Computed values

BaSrCu2Se2F2 in P4mm, La on Ba's site, in the growth that favours it most / r2SCAN with HSE06 band edges (remark: further charges may be stable) / formation energy for EF in the middle of the band gap: 1.04 eV
HfSnO4 in Cmmm, O vacancy, site 4i at 0 0.31 0, in the growth that favours it most / r2SCAN with HSE06 band edges / formation energy at the VBM for charge state +2: -2.89 eV / formation energy at the VBM for charge state +1: -0.42 eV / formation energy at the VBM for charge state 0: 2.08 eV / formation energy at the VBM for charge state -1: 6.13 eV / formation energy at the VBM for charge state -2: 10.32 eV
BaPdGe3 in I4mm, (001) surface, ending in Ba over Ge and, on the other side, ending in Pd over 2 Ge / DFT-r2SCAN / average surface energy of the two slab faces: 0.89 J m-2 / directionally averaged mean tensile surface stress f: 0.3 N/m
Bi3SbGeTe7 in P-3m1, random-alloy phase / r2SCAN+rVV10 / cell volume per atom: 33.1 Å³/atom
orthorhombic ordered ZnTe0.8S0.2 in Imm2, Te-on-Zn antisite defect (TeZn), position 2a, x/a = 0, y/b = 0, z/c = 0 / DFT-HSE06 / (+1/0) defect level above the top of the valence band: 0.13 eV / (+1/0) defect level below the bottom of the conduction band: 1.84 eV / (0/-1) defect level above the top of the valence band: 1.39 eV / (0/-1) defect level below the bottom of the conduction band: 0.57 eV / (-1/-2) defect level above the top of the valence band: 1.41 eV / (-1/-2) defect level below the bottom of the conduction band: 0.56 eV
tetragonal CrO6TaTi in P4_2nm, (100)-oriented surface, terminated by 3 O, with CrTiTa beneath / r2SCAN+U / on-site magnetic moment μ of the outermost Cr atoms: 2.36 Bohr magnetons
trigonal Bi2CaMg2 in P-3m1, interstitial Bi (Bi_{i}) / DFT-HSE06 (remark: further charges may be stable) / (+3/+2) defect level above the top of the valence band: 0.12 eV / (+3/+2) defect level below the bottom of the conduction band: 1.00 eV / (+2/+1) defect level above the top of the valence band: 0.19 eV / (+2/+1) defect level below the bottom of the conduction band: 0.93 eV / (+1/-1) defect level above the top of the valence band: 0.51 eV / (+1/-1) defect level below the bottom of the conduction band: 0.61 eV
ZrSiTe in P4/nmm, neutral Zr vacancy, Zr-rich / r2SCAN+rVV10 / E_f (unrelaxed): 5.15 eV / ΔM_net: 0.0 Bohr magnetons
orthorhombic PtSSn in Pca2_1, (120)-oriented surface, Pt-terminated, with Sn2S2 beneath / DFT-r2SCAN / γ_surf: 1.31 J m-2
triclinic F6RuSr in P-1, (01-1)-oriented surface, F-terminated, with F, F and SrRu beneath / DFT-r2SCAN / γ_surf: 0.25 J m-2
clinoenstatite (MgSiO3) in P21/c, (010) surface, ending in half a plane of O over MgO, from the bulk band edges / DFT-HSE06 / ionization potential (IP): 8.51 eV
cubic ordered InSb0.25As0.75 in P-43m, neutral vacancy on the As sublattice (VAs), As-rich limit / r2SCAN+rVV10 / formation energy: 2.42 eV
α-quartz silica in P3_221, C–N complex (CO–NO) / DFT-HSE06 (remark: C_O–N_O(-3) may not be converged) / binding energy for n-type limit, EF = Ec (positive means attraction): -1.28 eV
monoclinic zinc diphosphide, substitutional O impurity at the P site (OP), reduced coordinates (0.08, 0.74, 0.89), position 4e / DD-RSH-CAM / ZPL position for hole capture by a center of charge -1: 0.95 eV / Franck-Condon shift dFC for capture of a hole by a center of charge -1: 0.39 eV / average vibrational quantum for hole capture by a center of charge -1: 23 meV / Huang–Rhys factor S (lower bound, hole capture, q = -1): 17.3 / classical hole capture barrier (q = -1): 0.20 eV / free-to-bound emission peak (radiative hole capture, initial q = -1): 0.56 eV
orthorhombic Al6Co in Cmcm, (001)-oriented surface, terminated by 2 Al, with Al beneath / DFT-r2SCAN / vacuum work function: 4.32 eV
tetragonal strontium tungstate in P4/nbm, substitutional Sm impurity at the Sr site (SmSr), defect formation energy minimized over growth conditions / r2SCAN with HSE06 band edges (remark: further charges may be stable) / formation energy for EF in the middle of the band gap: -0.91 eV